First-principles data

compound  space group  system  theory  remark  result
Al5W  No. 182  Al monovacancy adjacent to O at an interstitial site, vacancy on the 2b Al site, in a hole beside the vacant site  LAK + defect scattering theory  not checked against measurements; only the initial slope, as a whole at.% may add far less  isotropic average of the dilute-limit defect resistivity per at.% 27.9 μΩ cm per at.%
Al2Ti  No. 65  Al monovacancy adjacent to O at an interstitial site, vacancy on the 2d Al site, with the a axis shorter than b  r2SCAN + defect scattering theory  not checked against measurements  isotropic average of the dilute-limit defect resistivity per at.% 37.1 μΩ cm per at.%; Δρ0,a/c in the dilute limit 17.9 μΩ cm per at.%; dρ_0,b/dc (c → 0) 33.5 μΩ cm per at.%; residual resistivity increase per at.% of defects along [001], dilute limit 60.0 μΩ cm per at.%
niobium trialuminide  No. 139  Al monovacancy adjacent to N at an interstitial site, vacancy on the 4d Al site, D022 structure  LAK + defect scattering theory  not checked against measurements; only the initial slope, as a whole at.% may add far less  isotropic average of the dilute-limit defect resistivity per at.% 225 μΩ cm per at.%
scandium trialuminide  No. 221  Sc monovacancy adjacent to N at an interstitial site  r2SCAN + defect scattering theory  not checked against measurements  Δρ0/c in the dilute limit 24.2 μΩ cm per at.%
Al2La  No. 227  La monovacancy adjacent to C at an interstitial site  PBEsol + defect scattering theory  not checked against measurements; a host atom left its site as it relaxed  Δρ0/c in the dilute limit 65.8 μΩ cm per at.%
Al3Ni  No. 62  Al monovacancy adjacent to N at an interstitial site, vacancy on the 8d Al site  LAK + defect scattering theory  not checked against measurements; only metastable, as the same atoms are lower as a pair  isotropic average of the dilute-limit defect resistivity per at.% 47.3 μΩ cm per at.%
Al6Re  Cmcm  interstitial N next to a vacancy of Al, vacancy on the 8f Al site, in another hole beside the vacant site  r2SCAN + defect scattering theory  not checked against measurements; only the initial slope, as a whole at.% may add far less  isotropic average of the dilute-limit defect resistivity per at.% 100 μΩ cm per at.%; Δρ0,a/c in the dilute limit 148 μΩ cm per at.%; dρ_0,b/dc (c → 0) 78.1 μΩ cm per at.%; residual resistivity increase per at.% of defects along [001], dilute limit 74.8 μΩ cm per at.%
Ni2Al3  No. 164  Al monovacancy adjacent to N at an interstitial site, vacancy on the 2d Al site  LAK + defect scattering theory  not checked against measurements; only metastable, as the same atoms are lower as a pair  isotropic average of the dilute-limit defect resistivity per at.% 39.7 μΩ cm per at.%
Al3Ti  I4/mmm  interstitial O next to a vacancy of Ti, D022 structure  LAK + defect scattering theory  not checked against measurements  isotropic average of the dilute-limit defect resistivity per at.% 39.2 μΩ cm per at.%
Al3Ta  I4/mmm  interstitial C next to a vacancy of Al, vacancy on the 2b Al site, D022 structure  r2SCAN + defect scattering theory  not checked against measurements; only the initial slope, as a whole at.% may add far less; spin-orbit coupling would change it  isotropic average of the dilute-limit defect resistivity per at.% 37.5 μΩ cm per at.%; Δρ0,a/c in the dilute limit 37.0 μΩ cm per at.%; residual resistivity increase per at.% of defects along [001], dilute limit 38.6 μΩ cm per at.%
Ru2Al3  No. 139  Ru monovacancy adjacent to C at an interstitial site  RPBE + defect scattering theory  not checked against measurements; only metastable, as the same atoms are lower as a pair  isotropic average of the dilute-limit defect resistivity per at.% 70.9 μΩ cm per at.%
Ni5Al3  No. 65  Ni monovacancy adjacent to O at an interstitial site, vacancy on the 2a Ni site, with the a axis shorter than b  LAK + defect scattering theory  not checked against measurements  isotropic average of the dilute-limit defect resistivity per at.% 35.1 μΩ cm per at.%
Al2Ca  No. 227  Al monovacancy adjacent to O at an interstitial site  r2SCAN + defect scattering theory  not checked against measurements  Δρ0/c in the dilute limit 25.6 μΩ cm per at.%
Zr3Al  No. 221  Al monovacancy adjacent to C at an interstitial site  PBEsol + defect scattering theory  not checked against measurements; probably only metastable against splitting into two defects  Δρ0/c in the dilute limit 16.7 μΩ cm per at.%